DFT results

With PBEsol, we obtain for a neutral Au antisite on the Pd site (AuPd) in Pd2AuZn3 [P4/mmm, No. 123] (calculated in a cell of 24 atoms) a density of states within about 0.4 eV of the Fermi level of 0.305 states/eV per atom.
With r2SCAN, we obtain for a sheet of Hf3TaSe8 a density of states within about 0.4 eV of the Fermi level of 0.304 states/eV per atom.
Calculations on a neutral La antisite on the Ca site (LaCa) in CaLa2SbN [P4/mmm, No. 123] (calculated in a cell of 40 atoms) with HSE06 yield a density of states within about 0.4 eV of the Fermi level of 0.491 states/eV per atom.
With PBEsol, we obtain for a Mn atom occupying a Sn lattice site (MnSn) in D019 Ti3Sn [P63/mmc, No. 194] (25% Mn-doped) a density of states within about 0.4 eV of the Fermi level of 1.251 states/eV per atom, a spin polarisation near the Fermi level of 5.42 %, a net spin moment of the cell of 4.053 μB and a largest spin moment on one atom of 3.265 μB.
With r2SCAN, we obtain for a Cd atom occupying a Bi lattice site (CdBi) in Ca5Bi3 [P63/mcm, No. 193] (1 of 12 replaced) a density of states within about 0.4 eV of the Fermi level of 0.310 states/eV per atom.
With r2SCAN+SOC, we obtain for a Ga atom occupying a Cu lattice site (GaCu) in dicalcium cuprate [Immm, No. 71] (1 of 5 replaced) a density of states within about 0.4 eV of the Fermi level of 0.150 states/eV per atom.
Calculations on the neutral vanadium vacancy (Vac_V) (10-fold site) in TiV2WSi8 [P2, No. 3] (calculated in a cell of 36 atoms) with r2SCAN yield a density of states within about 0.4 eV of the Fermi level of 0.359 states/eV per atom.
With PBEsol, we obtain for a Ti atom occupying a vanadium lattice site (Ti_V) in Mg2VRh5B2 [P4/mbm, No. 127] (1 of 4 replaced) a density of states within about 0.4 eV of the Fermi level of 0.368 states/eV per atom, a spin polarisation near the Fermi level of 8.18 % and a largest spin moment on one atom of 0.414 μB.
With r2SCAN+rVV10, we obtain for the neutral Co vacancy (VCo) (site 1 of 3) in Co7Pd [P-6m2, No. 187] (calculated in a cell of 24 atoms) a density of states within about 0.4 eV of the Fermi level of 0.809 states/eV per atom, a spin polarisation near the Fermi level of -68.76 %, a net spin moment of the cell of 38.01 μB and a largest spin moment on one atom of 2.010 μB.
Calculations on Co substituting for Ru (next to 4 Mo, 4 Ni and 4 Ru) in MoRu4Ni3 [Pmm2] (1 in 16) with HSE06 yield a density of states within about 0.4 eV of the Fermi level of 0.743 states/eV per atom.
Calculations on the neutral Ti vacancy (VTi) in TiSi3TaC5 [P3m1, No. 156] (calculated in a cell of 40 atoms) with HSE06 yield a density of states within about 0.4 eV of the Fermi level of 0.151 states/eV per atom.
With PBEsol, we obtain for a neutral H interstitial (H_i) in Mg4RhCu3 [P4/mmm, No. 123] (calculated in a cell of 32 atoms) a density of states within about 0.4 eV of the Fermi level of 0.377 states/eV per atom.
Calculations on Y2PdGa2 [C2/m, No. 12] with SOGGA11 yield a density of states within about 0.4 eV of the Fermi level of 0.669 states/eV per atom.
With PBEsol, we obtain for Sr2Pd4Sn3As [P-4m2, No. 115] a density of states within about 0.4 eV of the Fermi level of 0.484 states/eV per atom.
With vdW-DF2, we obtain for VCo3Si5 [I-4m2] a density of states within about 0.4 eV of the Fermi level of 0.377 states/eV per atom.
Calculations on Ti3ZnAl2 [P4/mmm, No. 123] with r2SCAN+rVV10 yield a density of states within about 0.4 eV of the Fermi level of 0.839 states/eV per atom.
Calculations on Y4AlZn5 [Amm2] with r2SCAN yield a density of states within about 0.4 eV of the Fermi level of 0.758 states/eV per atom and an energy of mixing from Y2Al3 and Y2Zn3 in the Cmcm structure of -5.431 meV/atom.
Calculations on Ca2Cu3Ge [P63/mmc, No. 194] with HISS yield a density of states within about 0.4 eV of the Fermi level of 0.327 states/eV per atom.
With r2SCAN, we obtain for W substituting for Mo in V2MoAl [P42/mmc] (12.5% W) a density of states within about 0.4 eV of the Fermi level of 1.108 states/eV per atom.
With PBEsol, we obtain for the neutral Ge self-interstitial (Ge_i) in NbGeAs [P4/nmm, No. 129] (calculated in a cell of 24 atoms) a density of states within about 0.4 eV of the Fermi level of 0.380 states/eV per atom.
Calculations on Sr2AgGa4Ge3 [C222, No. 21] with LDA yield a density of states within about 0.4 eV of the Fermi level of 0.310 states/eV per atom.
Calculations on a Na atom occupying a Ba lattice site (NaBa) in cubic BaMoO3 (7.14% Na-doped) with rev-vdW-DF2 yield a density of states within about 0.4 eV of the Fermi level of 0.395 states/eV per atom.
Calculations on NiCu5Al4 [P3m1, No. 156] with LDA yield a density of states within about 0.4 eV of the Fermi level of 0.493 states/eV per atom.
Calculations on Ti3Cu2O [P4132, No. 213] with TM yield a density of states within about 0.4 eV of the Fermi level of 0.942 states/eV per atom.
Calculations on Np3Se4 [I-43d, No. 220] with AM05 yield a density of states within about 0.4 eV of the Fermi level of 2.646 states/eV per atom, a spin polarisation near the Fermi level of 93.60 % and a largest spin moment on one atom of 4.058 μB.
Calculations on Sc substituting for Ti in TiRu2Ni2Al3 [Cm] (1 in 4) with rMS-RPBEl yield a density of states within about 0.4 eV of the Fermi level of 0.419 states/eV per atom.
With GFN1-xTB (tight binding), we obtain for a Re atom occupying a Ti lattice site (ReTi) in Ti3Se4 [P63/m, No. 176] (1 of 12 replaced) a density of states within about 0.4 eV of the Fermi level of 2.595 states/eV per atom.
With LDA, we obtain for Ag substituting for Zn (site 3 of 3) in Ti2Zn5Sn [Pbam] (1 in 20) a density of states within about 0.4 eV of the Fermi level of 0.467 states/eV per atom.
Calculations on BaCu2GaSe4 [I-42m, No. 121] with PBEsol yield a density of states within about 0.4 eV of the Fermi level of 0.379 states/eV per atom.
Calculations on Sc6Ru5Ge [Immm] with PBEsol yield a density of states within about 0.4 eV of the Fermi level of 0.457 states/eV per atom.
Calculations on the neutral Ti vacancy (VTi) in Zr2TiSn [P4/mmm, No. 123] (calculated in a cell of 32 atoms) with r2SCAN yield a density of states within about 0.4 eV of the Fermi level of 1.172 states/eV per atom.
With HSE06, we obtain for a Pb atom occupying an Ag lattice site (PbAg) (next to 10 Ag and 2 Sn) in Ag8Sn [I4/mmm, No. 139] (1 of 24 replaced) a density of states within about 0.4 eV of the Fermi level of 0.238 states/eV per atom.